First-principles data

crystal & symmetry & case & theory & remark & result \\
\hline
NbRhAl₂(110) surface & P4/mmm & 8.3 Å film & r2SCAN+D3(BJ)-ATM & - & density of states within about 0.2 eV of the Fermi level 0.600 states/eV per atom \\
HfZrRuSi₂ & C2/m & - & mBEEF & doubtful: it includes the strain energy of another functional's geometry & formation energy -0.9 eV/atom \\
Fe11AgGe4 & P-43m & - & DFT (PBEsol) & - & density of states within about 0.4 eV of the Fermi level 0.831 states/eV per atom; spin polarisation near the Fermi level -6.49 %; largest spin moment on one atom 2.547 μB \\
YTe₂(100) surface & P4/nmm & 15.3 Å film & HSE06 hybrid DFT & doubtful & density of states within about 0.2 eV of the Fermi level 0.235 states/eV per atom \\
VPt₄Pd₂ & C2/m & - & SevenNet-0 (machine-learned potential) & - & volume 15 Å³/atom \\
Ti₂Hf₂MoC₅ & R3̄m & V_C⁰ (next to 3 Hf and 3 Mo), 40-atom cell, from the pure elements & r2SCAN+SOC & doubtful: it includes the strain energy of another functional's geometry & formation energy 0.3 eV \\
Hf₃ZrBi₂P₂(112̄0) surface & P3m1 & 9.5 Å film & HSEsol & doubtful: it includes the strain energy of another functional's geometry & surface energy 1.7 J/m2 \\
Ni2PtF8 & C2/m & (001) surface, 12.5 Å film & DFT (PBEsol) & not the ground state & electron affinity 6.3 eV \\
MoSSe & Pmmn & two-dimensional crystal, 4 layers & r2SCAN+D3(BJ)-ATM & - & ionization potential 5.3 eV \\
Cr₂PdTe₆ & - & two-dimensional crystal & DFT (PBEsol) & doubtful: the moment doesn't fit the electron count, so bands are partly filled on this k-mesh & largest spin moment on one atom 2.746 μB \\
HfTiNi2 & P21/m & (100) surface, 4.7 Å film & r2SCAN meta-GGA & doubtful & density of states within about 0.2 eV of the Fermi level 0.866 states/eV per atom \\
FeNiSnO₄ & Imma & - & HSE06 hybrid DFT & - & density of states within about 0.4 eV of the Fermi level 0.002 states/eV per atom; largest spin moment on one atom 3.433 μB \\